At the r²SCAN+rVV10 level, B2 thallium monobromide shows a density ρ of 7.68 g cm⁻³ and a cohesive energy (E_coh) of 2.87 eV atom⁻¹. When it is measured, the density is 7.4529 g/cm³ (cubic, single crystal, 298 K) and the cohesive energy is 2.389 eV per atom (CsCl type).

At the r²SCAN level, NaLaCuTe4 (P4/nmm) shows a density ρ of 6.08 g cm⁻³, an energy relative to the most stable decomposition products of 13 meV/atom, a cohesive energy (E_coh) of 3.54 eV atom⁻¹ and an electronic density of states at the Fermi level N(EF) of 0.37 per eV per atom.

At the LAK level, SrZn2P2 (P-3m1) shows a density ρ of 4.42 g cm⁻³ and an energy relative to the most stable decomposition products of -104 meV/atom.

At the r²SCAN level, Sc5PtP (P3m1) shows a density ρ of 4.63 g cm⁻³, an energy relative to the most stable decomposition products of 254 meV/atom, a cohesive energy (E_coh) of 4.88 eV atom⁻¹ and an electronic density of states at the Fermi level N(EF) of 0.95 per eV per atom.

According to r²SCAN+rVV10, RbKPtC2 (Pnma) has a density ρ of 4.65 g cm⁻³, an energy relative to the most stable decomposition products of 37 meV/atom and a cohesive energy (E_coh) of 4.76 eV atom⁻¹.

At the r²SCAN+D4 level, PH2F3 (P1) shows a density ρ of 2.12 g cm⁻³.

According to r²SCAN, SrMg4PbSb2 (R-3m) has a density ρ of 4.56 g cm⁻³, an energy relative to the most stable decomposition products of 2 meV/atom and a cohesive energy (E_coh) of 2.72 eV atom⁻¹.

At the r²SCAN level, TiAgAu2Sn2 (I-42d) shows a density ρ of 10.10 g cm⁻³, an energy relative to the most stable decomposition products of 39 meV/atom, a cohesive energy (E_coh) of 3.69 eV atom⁻¹ and an electronic density of states at the Fermi level N(EF) of 0.61 per eV per atom.

At the r²SCAN level, Cr2F5 (P-1) shows a density ρ of 3.89 g cm⁻³, an energy relative to the most stable decomposition products of 64 meV/atom and a cohesive energy (E_coh) of 4.52 eV atom⁻¹.

According to r²SCAN+rVV10, TaSiAs (P4/nmm) has a density ρ of 9.84 g cm⁻³, an energy relative to the most stable decomposition products of -50 meV/atom, a cohesive energy (E_coh) of 5.98 eV atom⁻¹ and an electronic density of states at the Fermi level N(EF) of 0.24 per eV per atom.

According to r²SCAN, Ba2LaTaO6 (Cmc21) has a density ρ of 5.99 g cm⁻³, an energy relative to the most stable decomposition products of 100 meV/atom and a cohesive energy (E_coh) of 6.58 eV atom⁻¹.

At the r²SCAN level, ordered Mg0.75Zn0.25Ag (I4/mmm) shows a density ρ of 6.85 g cm⁻³, an energy relative to the most stable decomposition products of 5 meV/atom, a cohesive energy (E_coh) of 2.43 eV atom⁻¹ and an electronic density of states at the Fermi level N(EF) of 0.28 per eV per atom.